Crystal	Space group	Case	Theory	Remark	Result
non-crystalline In–Ga–Zn oxide with [In]:[Ga]:[Zn] = 1:1:2	-	O atom (of a hydroxyl; neighbours Zn at 1.97 Å (which has 4 O), Zn at 2.05 Å (4 O), In at 2.31 Å (5 O); H at 0.986 Å; 0.99 Å from the defect) at interstitial H (charge -1; as a hydroxyl; nearest metals Zn at 2.4 Å, Zn at 2.4 Å, Zn at 2.5 Å, Ga at 2.8 Å and In at 3.0 Å)	LAK ΔSCF on r2SCAN geometries	a learned potential made the glass; it may ionize in a larger cell; metals trap two of the electrons, and in HSE06 such forms are almost never as stable as charge +1; without the cell's charged background, about 0.2 eV higher per unit of positive charge	O 1s core-level binding energy shift relative to the O average in the defect-free film 1.09 eV
amorphous In-Ga-Zn oxide (In:Ga:Zn = 2:3:1)	-	O atom (neighbours Ga at 1.96 Å (which has 5 O), In at 2.05 Å (5 O), In at 2.09 Å (6 O)), defect-free, quenched sample 2	r2SCAN ΔSCF	not checked against measurements; a learned potential made the glass	O 1s core-level binding energy shift relative to the O average in the defect-free film -0.72 eV
non-crystalline In–Ga–Zn oxide with [In]:[Ga]:[Zn] = 2:2:1	-	O atom (of a hydroxyl; neighbours Ga at 1.97 Å (which has 5 O), Ga at 1.99 Å (5 O), Zn at 2.37 Å (5 O); H at 0.990 Å; 0.99 Å from the defect) at interstitial H (charge +1; as a hydroxyl; nearest metals Ga at 2.3 Å, Ga at 2.5 Å, Ga at 2.5 Å, In at 2.6 Å and Zn at 3.0 Å)	r2SCAN ΔSCF	a learned potential made the glass; without the cell's charged background, about 0.2 eV higher per unit of positive charge	O 1s core-level binding energy shift relative to the O average in the defect-free film 1.59 eV
Si-terminated bare CoSi$_2$(111) surface (outermost trilayer Si-Co-Si)	-	O atom (in C4CoO4; bonded to C, and to Si of the surface) of reacted Co2(CO)8 (split into 2 × C4CoO4 (on Co and Si)), coverage 0.91 per nm²	RPBE ΔSCF on r2SCAN+rVV10 geometries	not checked against measurements; other products may be lower	core-level shift (CLS) of O 1s, after addition of the surface's pre-adsorption work function, with respect to the mean over the distinct O atoms bound to C in the free Co$_2$(CO)$_8$ molecule -2.36 eV
am-Al$_2$O$_3$ with a surface OH concentration of 7.2 per nm²	-	O atom (bonded to S) of intact adsorbed MeSO3H, coverage 0.90 per nm²	HSE06 ΔSCF on r2SCAN+rVV10 geometries	not checked against measurements; one small patch, and a learned potential made the glass; the surface is metastable, as it has a lower form; at best metastable, as a reacted form is lower	O 1s core-level shift vs. S-bonded O in gaseous MeSO3H -0.75 eV
SiO2 on Si(001) under 1.5% biaxial tension	-	O atom (bonded to 1 Si at 1.53 Å; 0.0 Å from the defect's centre; 5.5 Å into the amorphous SiO2 from the interface) at an O dangling bond (backed by one Si) (charge -1; 5.5 Å into the amorphous SiO2 from the interface) in a stack	HSE06 ΔSCF	atoms' shifts narrowly missed their lab check; one small model of the interface	change in the same atom's O 1s binding energy on introducing the defect -5.15 eV
H-terminated 4H-SiC(0001) (one H per surface Si)	-	O atom (in OH; bonded to H, and to Si of the surface) of reacted atomic O (turned into OH (with H from the slab, on Si)), coverage 1.02 per nm²	HSE06 ΔSCF on r2SCAN+rVV10 geometries	not checked against measurements; other products may be lower	oxygen 1s core-electron binding energy shift (ΔCEBE) from O bonded to 2 H in gaseous H$_2$O -2.64 eV
a-InGaZnO$_4$ (cooling rate 3 K/ps)	-	O atom (of a hydroxyl; neighbours Ga at 1.94 Å (which has 4 O), Zn at 2.08 Å (4 O), In at 2.46 Å (5 O); H at 0.979 Å; 0.98 Å from the defect) at interstitial H (charge -1; as a hydroxyl; nearest metals Ga at 2.4 Å, In at 2.4 Å, Zn at 2.4 Å, In at 2.7 Å and Ga at 3.4 Å)	LAK ΔSCF on r2SCAN geometries	a learned potential made the glass; metals trap two of the electrons, and in HSE06 such forms are almost never as stable as charge +1; includes a lasting rearrangement of the glass; without the cell's charged background, about 0.2 eV higher per unit of positive charge	O 1s core-level binding energy shift relative to the O average in the defect-free film 2.28 eV
non-crystalline In–Ga–Zn oxide with [In]:[Ga]:[Zn] = 4:1:1	-	O atom (neighbours In at 2.10 Å (which has 5 O), In at 2.17 Å (6 O), In at 2.18 Å (4 O), In at 2.42 Å (6 O); 2.59 Å from the defect) at interstitial H (charge -1; as H on metal; nearest metals In at 1.9 Å, In at 2.0 Å, Ga at 2.8 Å, In at 3.0 Å and In at 3.1 Å)	LAK ΔSCF on r2SCAN geometries	not checked against measurements; a learned potential made the glass; usually not the lowest form at this charge; without the cell's charged background, about 0.2 eV higher per unit of positive charge	O 1s core-level binding energy shift relative to the O average in the defect-free film -0.60 eV
a-HfO$_2$ on a-SiO$_2$ (model 2)	-	O atom (bonded to 4 Hf at 2.02 to 2.50 Å; 4.2 Å into the amorphous HfO2 from the interface) in a stack	HSE06 ΔSCF	atoms' shifts narrowly missed their lab check; one small model of the interface	O 1s binding energy shift relative to the average inside the amorphous HfO$_2$ 0.39 eV
uncovered (111) face of iridium	-	O atom (in O2; bonded to O, and to 2 Ir of the surface) of reacted O3 (split into O2 (on Ir) and O (on Ir)), coverage 0.98 per nm²	PBEsol ΔSCF on r2SCAN+rVV10 geometries	not checked against measurements; other products may be lower	core-level O 1s binding-energy shift (relative to O bonded to 2 O in gaseous O3, after adding the adsorbate-free surface's work function) -10.02 eV
HfO$_2$ on Al$_2$O$_3$ (both amorphous)	-	O atom (bonded to 1 Al at 1.76 Å and 3 Hf at 1.98 to 2.77 Å; 2.2 Å from the defect's centre; 0.3 Å into the amorphous HfO2 from the interface) at an O vacancy (charge 0; 0.5 Å into the amorphous Al2O3 from the interface) in a stack	r2SCAN ΔSCF on HSE06 geometries	atoms' shifts narrowly missed their lab check; one small model of the interface	change in the same atom's O 1s binding energy on introducing the defect -0.01 eV
monoclinic ordered Hf$_{0.5}$Zr$_{0.5}$O$_2$	No. 7	substitutional Au on the Hf site, polar orthorhombic phase, Hf and Zr in alternate (001) planes, charge +1, atom: O with 1 Hf at 2.02 Å and 2 Zr at 2.02 to 2.14 Å, 2.9 Å from the defect	r2SCAN ΔSCF	such values missed their lab check	ΔE$_B$(O 1s) relative to the same site in the perfect lattice -0.46 eV; O 1s binding energy minus its site-averaged value in the defect-free lattice -0.24 eV; initial-state contribution to the O 1s core-level shift relative to the same site in the perfect crystal -0.45 eV; screening contribution to the O 1s binding-energy shift with respect to the corresponding site in the pristine crystal -0.01 eV
In$_2$O$_3$ in the amorphous state	-	O atom (neighbours In at 2.08 Å (which has 5 O), In at 2.09 Å (6 O), In at 2.21 Å (5 O); 3.61 Å from the defect) at an O vacancy (charge 0; the missing O was bonded to 3 In; nearest metals In at 1.9 Å, In at 2.4 Å, In at 3.1 Å, In at 3.7 Å and In at 3.8 Å)	HSE06 ΔSCF on r2SCAN geometries	not checked against measurements; a learned potential made the glass; the structure isn't a minimum in HSE06; it may ionize in a larger cell; includes a lasting rearrangement of the glass	O 1s core-level binding energy shift relative to the O average in the defect-free film -0.34 eV
amorphous In-Zn oxide (In:Zn = 1:1)	-	O atom (neighbours In at 2.14 Å (which has 6 O), In at 2.16 Å (6 O), In at 2.17 Å (6 O); 3.02 Å from the defect) at interstitial H (charge -1; as H on metal; nearest metals Zn at 1.7 Å, In at 1.8 Å, In at 3.1 Å, Zn at 3.1 Å and In at 3.3 Å)	r2SCAN ΔSCF	not checked against measurements; a learned potential made the glass; usually not the lowest form at this charge; includes a lasting rearrangement of the glass; without the cell's charged background, about 0.2 eV higher per unit of positive charge	O 1s core-level binding energy shift relative to the O average in the defect-free film -0.83 eV
amorphous HfO2 on amorphous In3GaZn2O8	-	O atom (bonded to 1 Zn at 1.94 Å, 1 Hf at 2.09 Å and 1 In at 2.22 Å; 1.5 Å into the amorphous In3GaZn2O8 from the interface) in a stack	r2SCAN ΔSCF on HSE06 geometries	atoms' shifts narrowly missed their lab check; one small model of the interface	O 1s binding energy shift relative to the average inside the amorphous In$_3$GaZn$_2$O$_8$ -0.55 eV